Simulation summary

When La2Ni2InAl in Cm is calculated with r2SCAN, the ħω_p is 2.91 eV, the rms Fermi velocity ⟨v_F²⟩^(1/2) is 3.73 ×10⁵ m/s, the electrical resistivity times electron MFP is 23.4 ×10⁻¹⁶ Ω m², the lowest plasma frequency ωp is 2.57 eV, the max. plasma freq. is 3.30 eV and the product of resistivity and electron mean free path along the most favourable axis is 18.1 ×10⁻¹⁶ Ω m².

When the 119Sn Mössbauer resonance in La₂ZnSnBi₃ in P-4m2, No. 115 is calculated with r2SCAN+rVV10, the Sn isomer shift δ (vs. CaSnO₃ or SnO₂) is 2.41 mm/s, the tin quadrupole splitting Δ is 2.49 mm/s, the principal EFG component Vzz at the Sn site is -30.0 ×10²¹ V/m² and the tin electric field gradient (EFG) asymmetry parameter is 0.00.

When MgZrZn₆ in Amm2, No. 38 is calculated with r2SCAN, the 4d orbital population per Zr atom (occupied states) is 4.1, the centre of gravity of the occupied Zr 4d states with respect to the Fermi energy is -1.87 eV, the 3d orbital population per Zn atom (occupied states) is 10 and the centre of gravity of the occupied Zn 3d states with respect to the Fermi energy is -7.60 eV.

When La2VZnN in P4/mmm is calculated with r2SCAN, the principal EFG component Vzz at the La site is -20.0 ×10²¹ V/m², the lanthanum electric field gradient (EFG) asymmetry parameter is 0.11, the absolute value of eQV_zz/h at the lanthanum nucleus is 99.4 MHz, the La NQR frequency ν_NQR (highest line) is 21.3 MHz, the principal EFG component Vzz at the V site is -15.8 ×10²¹ V/m² and the vanadium electric field gradient (EFG) asymmetry parameter is 0.00.

We ran HSE06 on LiLa₄Mn₃O₁₂ in P-1, No. 2 and found that its magnitude of the largest Mn magnetic moment within atomic spheres is 3.13 μ_B.

When Ti₂Ir₃Ga₂ in R-3m, No. 166 is calculated with r2SCAN, the reflectance trough wavelength is 520 nm and the dip reflectivity R_dip is 46 %.

We ran r2SCAN+rVV10 shifted to the HSE06 gap on Ba₃As₂S₈ in R-3m, No. 166 and found that its static refractive index n(0) is 2.36, its ε∞ is 5.56, its refractive index at 589 nm is 2.55, its Δn(λ → ∞) is 0.100, its Δn(589 nm) is 0.225 and its absorption threshold for vertical transitions at α = 1 μm⁻¹ is 2.35 eV.

When Rb₂Ag₃PaBr₁₂ in R-3m, No. 166 is calculated with r2SCAN+rVV10, the mean atoms-in-molecules (AIM) charge on Rb is 0.91 e, the mean atoms-in-molecules (AIM) charge on Ag is 0.62 e, the mean atoms-in-molecules (AIM) charge on Pa is 2.43 e and the mean atoms-in-molecules (AIM) charge on Br is -0.51 e.